Simulation summary

crystal, system, functional, remark, "core-level Ru 3d5/2 binding energy (from the Fermi level, calibrated to one measured line) [eV]", core-level Ru 3d5/2 binding-energy shift (relative to the substrate's own line) [eV]
bare (0001)-oriented ruthenium surface, "surface Ru atom (bonded to 9 Ru, and to 2 C and Co of the adsorbate; 0.1 Å above the adsorbate-free surface's top heavy atom; one of 2 alike) beside intact adsorbed dicobalt hexacarbonyl tert-butylacetylene, surface concentration Γ = 0.63 nm⁻²", RPBE ΔSCF on r2SCAN+rVV10 geometries, "its lab check passed, but had no case like this; partly dissociated, with a bond stretched by over 18%", 279.86, -0.13